Ti₁₂InSn₃ (space group Pmmm), neutral Ti vacancy defect (site 1 of 5), periodic cell with 32 atoms / r2SCAN / mean outward shift of the defect site's first shell of neighbours: 0.009 Å / largest shift of a host atom: 0.209 Å